Simulation summary

- Ge(111), with one H on each top Ge atom, etch step (*Ge)3Ge(OH) + H2O(g) + NH3(g) → (*Ge)2Ge(OH)2 + *GeH + NH3(g) (H2O breaking the Ge-Ge back bond, with NH3 as the proton's relay), 1.25 nm² cell: transition-state theory on rev-vdW-DF2//r²SCAN+rVV10 (remark: r2SCAN+rVV10 missed its lab check on barriers) base-10 logarithm of the first-order rate constant in s⁻¹ for reaction of the adsorbed reactant at 25 °C -26.8, base-10 logarithm of the first-order rate constant in s⁻¹ for reaction of the adsorbed reactant at 250 °C -10.5, base-10 logarithm of the first-order rate constant in s⁻¹ for reaction of the adsorbed reactant at 600 °C -1.7
- fluorine-passivated wurtzite ZnO(101̄0) with 11.9 fluorine atoms per nm², ligand transfer F* + PCl3 → Cl* + PFCl2, which hands Cl to a top Zn atom (originally bonded to 4 F and 1 O), 1.34 nm² surface cell: rev-vdW-DF2//r²SCAN+rVV10 (remark: r2SCAN+rVV10 missed its lab check on barriers; a higher saddle may lie on the way; the barrier may be largely the molecule's release from another site; the surface is metastable, as it has a lower form) intrinsic barrier from the adsorbed state 0.56 eV, transition state energy with respect to the separated reactants 0.15 eV, reverse barrier from the adsorbed products 0.50 eV
- *HCOOH → *COOH + *H on C₆H₆*-precovered Mo(110), 1.7 C₆H₆* nm⁻², surface cell area 1.75 nm²: rev-vdW-DF2 (remark: not checked against measurements) ΔE_rxn (species adsorbed separately) -0.50 eV
- the aqueous cleavage of the Si-O bond of SiF3-OSi(OH)3 (a cluster model of SiO2) by acid hydrolysis with H3O⁺, 2 further explicit waters, etchant at 1 mol/L, associative path: LC-ωPBE-D3(BJ)/SMD//B3LYP-D4 (remark: this method missed its lab check; probably too high, as the hydronium must stay beside the bond) activation free energy at 25 °C (largest rise from the reactants or any earlier minimum) 74.9 kJ/mol, log10 of the per-bond transition state theory rate in s⁻¹ at 25 °C in 1 M etchant -0.3
- clean AlN(101̄0) surface, surface Al atom (bonded to 3 N, and to O of the adsorbate; level with the adsorbate-free surface's top heavy atom) beside reacted AlMe2(OiPr) (split into C4H10AlO (on Al and N) and CH3 (on Al)), surface concentration Γ = 0.59 nm⁻²: PBEsol ΔSCF on r²SCAN+rVV10 geometries (remark: its lab check passed, but had no case like this; other products may be lower) XPS chemical shift of Al 2p3/2 from the substrate component 0.42 eV
- low-cristobalite SiO₂(101) (single-silanol coverage: 4.9 nm⁻²), band of the antisymmetric C-H stretch of CH3 bonded to N (the lower in wavenumber of 2 such; 3 modes per cell) at the reacting site after the step O-SiMe3* + Sn(NMe2)4 → O-Sn(NMe2)3* + SiMe3(NMe2) (earlier: SiMe3(NMe2) binds at O-H and loses NMe2 as HNMe2), cell area 1.6 nm²: r²SCAN+rVV10 (remark: not checked against measurements; the product may have lower forms) out-of-plane IR intensity per cell 18 km/mol
- amorphous Ga-Zn-O with Ga:Zn = 1:2, O atom (bonded to 2 Ga and 1 Zn; to 2 Ga and 2 Zn without the defect; 3.12 Å from the defect) at interstitial H (charge -1; as H on metal; nearest metals Ga at 1.5 Å, Ga at 2.6 Å, Zn at 2.9 Å, Zn at 3.0 Å and Ga at 3.1 Å): r2SCAN (remark: such values missed their lab check; a learned potential made the glass; usually not the lowest form at this charge; includes a lasting rearrangement of the glass) ¹⁷O quadrupole coupling C_Q (eQV_zz/h) 6.62 MHz, electric field gradient asymmetry parameter 0.39
- monoclinic HfO2 [P21/c], Lu on Hf's site next to interstitial Li, charge +1, spin 1/2, about C1 symmetry, nucleus: O with 3 Hf at 2.06 to 2.14 Å, 2.65 Å from the atom with the most spin: HSE06 local p-channel spin population (PAW-sphere projection) 0.049 electrons
- Si(100)-(2×1), with one H on each dimer atom, band of the skeletal bend at C bonded to three C and Hf (mixed with the skeletal bend at CH bonded to two C and Hf; the higher in wavenumber of 2 such; 2 modes per cell) at the reacting site after the step Si-H* + Hf(MeCp)2Me(OMe) → Si-Hf(MeCp)2(OMe)* + CH4, 1.2 nm² cell: PBEsol (remark: not checked against measurements; the product may have lower forms; rough, from few k-points) infrared intensity per cell, sum of the two in-plane polarizations 4.7 km/mol
- reaction TiCpCl3* → TiCpCl2* + Cl* on Si-terminated C54-TiSi2(111) precovered with 5.1 I per nm², surface cell area 1.36 nm²: optB88-vdW//rev-vdW-DF2 (remark: the same calculation in rev-vdW-DF2 missed its lab check on clean surfaces' barriers; it binds differently on the clean surface) TS energy shift, covered minus clean surface, gas-referenced 0.00 eV
- first intermediate in the aqueous cleavage of the Si-O bond of Si(OSiH3)(OH)F-OSiH3 (a cluster model of SiO2) by two HF, 3 further explicit waters, etchant at 1 mol/L, its parts already together, associative path; at this point: adduct: B3LYP-D4/C-PCM r(Si–O_leaving) 1.672 angstrom
- monoclinic (P21/c) ZrO₂ with Al on 6.25% of cation sites and H on 3.12% of anion sites, relaxed lattice parameters and positions (zero stress), one Zr₃₀Al₂O₆₂H₂ SQS, no configurational averaging: HSE06 on r²SCAN+rVV10 geometries (remark: not checked against measurements) computed bandgap energy (counting any defect levels) 4.91 eV
- amorphous In-Ga-O with In:Ga = 3:1, O atom (bonded to 1 In and 2 Ga; 3.66 Å from the defect) at interstitial H (charge +1; as a hydroxyl; nearest metals Ga at 2.2 Å, In at 2.6 Å, In at 2.6 Å, In at 2.7 Å and In at 2.7 Å): HSE06 on r²SCAN geometries (remark: such values missed their lab check; a learned potential made the glass) ¹⁷O quadrupole coupling C_Q (eQV_zz/h) 5.13 MHz
- Nb₄N₃ [I4/mmm, no. 139], gold incorporated on the nitrogen sublattice, lowest-energy inequivalent site: r2SCAN (remark: not checked against measurements) E_sol(Au) vs. bulk Au and N₂ 7.94 eV
- monoclinic gallium sesquioxide, nitrogen incorporated on the oxygen sublattice next to the gallium vacancy, with the Ga site 4-coordinated by O (⟨d⟩ = 1.84 Å) and the O site 3-coordinated by Ga (⟨d⟩ = 1.87 Å), net spin moment 0 μ_B at q = -2, 1 μ_B at q = -3: DD-r²SCAN (remark: one charge is never the lowest (negative U); a lower electronic state was found; the pair isn't bound at some charges; from an extrapolated curve; such values missed their lab check) Franck–Condon shift dFC in charge state -3, from the geometry of charge state -2 4.64 eV
- amorphous Si₃N₄ surface terminated with 4.3 NH₂ and 4.3 NH groups per nm², band of the rock of NH2 bonded to Si (3 modes per cell) at the reacting site before the step N-H* + Hf(NMe2)4 → N-Hf(NMe2)3* + HNMe2, cell area 1.2 nm²: PBEsol (remark: not checked against measurements; one small patch, and a learned potential made the glass; rough, from few k-points) infrared intensity per cell, sum of the two in-plane polarizations 830 km/mol